First-principles data

monoclinic HfVO4 in Pc, monoclinic, -1% (001) biaxial strain / DFT-PBEsol / longest distance from V to its first shell of neighbours: 2.229 Å / strain normal to the (001) plane: 0.865 %
orthorhombic WVO4 in Pmn2_1, orthorhombic / DFT-PBE / longest distance from V to its first shell of neighbours: 2.044 Å
triclinic AgBiV4O12 in P-1, triclinic, +3% uniaxial deformation along [010] / DFT-PBE / longest distance from V to its first shell of neighbours: 1.998 Å / mean transverse strain: -1.217 %
WVSi2 in Pmm2 / DFT-PBE / longest distance from V to its first shell of neighbours: 2.511 Å
monoclinic TaNb2VO10 in Pm, monoclinic, -2% uniaxial deformation along [010] / DFT-r2SCAN / longest distance from V to its first shell of neighbours: 2.042 Å / mean transverse strain: 0.627 %
orthorhombic Ti2TaVS8 in Cmm2, orthorhombic, +0.5% (100) biaxial strain / DFT-PBEsol / longest distance from V to its first shell of neighbours: 2.440 Å / strain normal to the (100) plane: -0.156 %
monoclinic Ca2VN3 in C2/c, monoclinic, +0.75% (001) biaxial strain / DFT-PBEsol / longest distance from V to its first shell of neighbours: 1.861 Å / strain normal to the (001) plane: -0.444 %
orthorhombic VW2NbS8 in Pmm2, orthorhombic, +0.75% (010) biaxial strain / PBE+D3(BJ) / longest distance from V to its first shell of neighbours: 2.388 Å / strain normal to the (010) plane: -0.198 %
monoclinic Ta3VO10 in Pm, monoclinic, -1% uniaxial deformation along [100] / DFT-r2SCAN / longest distance from V to its first shell of neighbours: 1.745 Å / mean transverse strain: 0.213 %
orthorhombic V2O5 in Pmmn, orthorhombic, -2.4% (001) biaxial strain / DFT-r2SCAN / longest distance from V to its first shell of neighbours: 2.014 Å / strain normal to the (001) plane: 5.537 %
VSnS4 in P2/m, +1.6% uniaxial strain along [001] / PBE+D3(BJ) / longest distance from V to its first shell of neighbours: 2.391 Å / mean transverse strain: -0.491 %
Li2VSe2 in Fmm2, +1% biaxial strain in the (001) plane / DFT-PBEsol / longest distance from V to its first shell of neighbours: 2.509 Å / strain normal to the (001) plane: -0.835 %